{"compound": "hydroxylated monoclinic ZrO2(-111) surface (4.5 bridging OH/nm²)", "system": "C atom (bonded to 3 H and C) of intact adsorbed RuCpEt(CO)2, coverage 0.75 per nm²", "method": "r2SCAN ΔSCF on r2SCAN+rVV10 geometries", "remark": "not checked against measurements", "core-level C 1s binding-energy shift (relative to C bonded to 3 H and C in gaseous RuCpEt(CO)2) [eV]": -0.29, "initial-state part of the C 1s shift (relative to C bonded to 3 H and C in gaseous RuCpEt(CO)2) [eV]": 0.50, "final-state (screening) part of the C 1s shift (relative to C bonded to 3 H and C in gaseous RuCpEt(CO)2) [eV]": -0.79}
{"compound": "AlN(10-10) with 1 ML of NH2 on Al and 1 ML of H on N (1 ML = one per top-layer atom of that element)", "system": "Cl atom (bonded to B) of intact adsorbed BCl3, coverage 1.08 per nm²", "method": "r2SCAN on r2SCAN+rVV10 geometries", "Bader charge of Cl (ground state) [e]": -0.72, "Bader charge of Cl (with the core hole, counting its charge) [e]": 0.05, "adsorbate's gain of Bader electrons with the core hole (which overstates the charge transfer)": 0.12}
{"compound": "NH3-promoted hydrolytic cleavage of the Si–O bond of Si(NH2)2(OH)-OSiH3 (a cluster representing silicon oxynitride) in water", "system": "3 further explicit waters, etchant at 1 mol/L, associative path", "method": "PBE0-D3(BJ)/SMD//B3LYP-D4", "remark": "this method missed its lab check; probably overstates the barrier, as another protonated group would leave first", "Gibbs energy barrier at 25 °C (largest rise from the reactants or any minimum reached first) [kJ/mol]": 75.6, "log10 of the Eyring rate per bond in s⁻¹ (25 °C, 1 mol/L of etchant)": -0.5}
{"compound": "bare Ir(111)", "system": "Ti atom (bonded to 4 O) of intact adsorbed Ti(OiPr)4, coverage 0.63 per nm²", "method": "r2SCAN+rVV10", "shortest bond length Ti-O [Å]": 1.79, "longest bond length Ti-O [Å]": 1.87, "height above the adsorbate-free surface's top heavy atom [Å]": 2.6}
{"compound": "hydroxylated (0001) slab of wurtzite ZnO (bridging OH: 5.6 nm⁻²)", "system": "surface O atom (bonded to 3 Zn, and to In of the adsorbate; 0.1 Å below the adsorbate-free surface's top heavy atom) beside the adsorbed product of the step O-H* + InEt3 → O-InEt2* + C2H6, coverage 0.92 per nm²", "method": "HSE06 ΔSCF on r2SCAN+rVV10 geometries", "remark": "its lab check passed, but had no case like this; the slab has an unscreened polarization field; the slab's own field lowers the top's lines by roughly 0.2 eV against the substrate's; the product may have lower forms", "core-level O 1s binding energy (from the vacuum level of the adsorbate-free surface, calibrated to one measured line) [eV]": 532.26, "core-level O 1s binding-energy shift (relative to the substrate's own line) [eV]": -0.85}
{"compound": "bixbyite In2O3", "space_group": "Ia-3", "system": "Tc on In's site, charge +2, spin 1, on the In site with 6 O at a mean 2.19 Å, about C2 symmetry, nucleus: In with 6 O at 2.15 to 2.34 Å, 3.4 Å from the atom with the most spin, mean of 2 alike", "method": "DD-PBE0 on HSE06 geometries", "remark": "the isotropic part lacks core polarization", "isotropic ¹¹⁵In hyperfine coupling a [MHz]": 58.0, "axial ¹¹⁵In hyperfine coupling b (A∥ = a + 2b) [MHz]": 1.81}
{"compound": "NH3* dissociation to NH2* + H* on the Ru/Si termination of CsCl-type RuSi(110), Si-precovered at 10.3 nm⁻²", "system": "0.97 nm² cell", "method": "harmonic transition-state theory on rev-vdW-DF2", "remark": "this method missed its lab check on clean surfaces' barriers", "log10 of the forward rate constant in s⁻¹ (200 °C)": 9.8, "log10 of the forward rate constant in s⁻¹ (300 °C)": 10.3, "log10 of the forward rate constant in s⁻¹ (400 °C)": 10.7, "log10 of the backward rate constant in s⁻¹ (300 °C, per site at unit coverages)": 6.4, "log10 of the reaction probability per collision from the gas (300 °C)": -0.2}
{"compound": "rutile SnO2(110) fluorinated to a coverage of 9.3 F atoms/nm²", "system": "reaction Sn* + 4 F* + 2 pyridine(g) → Sn vacancy + SnF4(py)2(g) (py = pyridine) at a top Sn atom (originally bonded to 5 O and 1 F), 1.29 nm² cell", "method": "HSE06-D3(BJ)//r2SCAN+rVV10", "remark": "not checked against measurements; sensitive to the slab's thickness", "overall reaction energy per atom removed [eV]": 3.21}
{"compound": "MoI4 adsorbed on Mo(110) precovered with 10.7 NH per nm²", "system": "1.12 nm² cell", "method": "rev-vdW-DF2", "remark": "the layer rearranges into a higher form than its reference, and a lower one may exist", "shortest bond from adsorbate Mo to surface Mo [Å]": 2.62, "shortest bond from adsorbate I to surface Mo [Å]": 2.80, "longest Mo-I bond length within the adsorbate [Å]": 2.94}
{"compound": "3C-silicon carbide", "space_group": "#216", "system": "Mn(Si), net spin 2 μB at charge +1 and 3 μB at charge 0", "method": "r2SCAN + one-dimensional multiphonon theory with HSE06 coupling", "remark": "the carrier changes its orbital on the way; other routes probably dominate; such values missed their lab check badly, and real capture can be far faster", "direct multiphonon capture cross-section at 300 K (hole capture at charge 0) [cm²]": 2.8e-18}
{"compound": "cubic Sc2O3", "space_group": "Ia-3", "system": "interstitial Ar", "method": "HSE", "remark": "the carriers may be the host's own; a lower state may be missing; the host's gap may be too narrow; this method missed its lab check", "transition level above valence band (0/-1) [eV]": 5.24, "transition level below conduction band (0/-1) [eV]": 0.47}
{"compound": "normal As-As bond with an extra O atom near the Al2O3/GaAs(001) interface with As termination", "system": "1.0 Å into the GaAs from interface 1, the upper As-terminated (001) face of GaAs against Al2O3", "method": "HISS", "remark": "one site in one model; a metastable level in HSE06; the passivant doesn't stay bonded at the defect; the defect moves or rebonds away from this site; includes a wider rearrangement of the stack; the same calculation in HSE06 missed its lab check", "transition level above valence band of GaAs (+2/+1) [eV]": 0.47, "transition level above valence band of GaAs (0/-1) [eV]": 1.35, "transition level above valence band of GaAs (-1/-2) [eV]": 0.35}
{"compound": "amorphous In-Zn oxide (In:Zn = 5:1)", "system": "In atom (bonded to 5 O; 2.32 Å from the defect) at an O vacancy holding two H (charge +2; as one H on metal and a hydroxyl; the missing O was bonded to 3 In; nearest metals In at 2.0 Å, In at 2.1 Å, In at 2.3 Å, Zn at 3.4 Å and In at 3.6 Å)", "method": "r²SCAN", "remark": "not checked against measurements; a learned potential made the glass; without the cell's charged background, about 0.2 eV higher per unit of positive charge; with the core hole its sign may differ", "initial-state In 1s binding-energy shift (relative to its element's mean in the defect-free film) [eV]": 0.99, "initial-state In 1s binding-energy shift (relative to the same atom without the defect) [eV]": 0.77}
{"compound": "zircon-type hafnium silicate", "system": "Er(Hf)", "method": "DD-RSH-CAM", "remark": "a lower state may be missing; a charge may not be stable; this method missed its lab check; 4f levels left out", "transition level above valence band (0/-1) [eV]": 1.48, "transition level below conduction band (0/-1) [eV]": 7.41}
{"compound": "Co(0001) with a terrace F coverage of 1.2 nm⁻²", "system": "etch step *Co + *F → CoF(g) (the Co is an adatom, and takes F from the terrace), 0.84 nm² cell", "method": "RPBE//r2SCAN+rVV10", "remark": "not checked against measurements", "activation barrier [eV]": 0.29, "reverse barrier (from the adsorbed products) [eV]": 0.44}
{"compound": "bare ruthenium (0001) substrate", "system": "band of the torsion of CH3 bonded to C (the higher in wavenumber of 2 such; one mode per cell) at the reacting site after the step SiH3(NiPr2) → SiH3* + NiPr2*, 1.0 nm² cell", "method": "rev-vdW-DF2", "remark": "not checked against measurements; the product may have lower forms", "infrared intensity (per cell, field normal to the surface) [km/mol]": 0.5}